{"formula": "2×1-reconstructed Si(001), otherwise Cl-terminated", "case": "reaction GaCl3(g) → GaCl2* + Cl* (dissociative adsorption) at the two atoms of one dimer (bare Si and bare Si), surface cell area 2.36 nm²", "xc": "RPBE//r2SCAN+rVV10", "remark": "not checked against measurements", "adsorption energy prior to reaction, negative for binding [eV]": -0.08, "product energy referenced to the separated reactants [eV]": -1.25}
{"formula": "amorphous SiO2 with 4.1 OH per nm²", "case": "etch step (*O)3SiF + PF5(g) → (*O)2SiF2 + *OPF4 (PF5 breaking the Si-O back bond), at the Si that starts bonded to F at 1.56, O at 1.61, O at 1.62 and O at 1.63 Å, whose 1.61 Å bond breaks, 1.45 nm² cell", "xc": "rev-vdW-DF2//r2SCAN+rVV10", "remark": "not checked against measurements; one patch of a glass that a learned potential made; one site of one small amorphous model; the surface is metastable, as it has a lower form", "pre-reaction adsorption energy (negative = favorable) [eV]": -0.61, "relative energy of the product (separated reactants = 0) [eV]": -0.08, "relative energy of the product at the best site found (separated reactants as zero) [eV]": -1.67}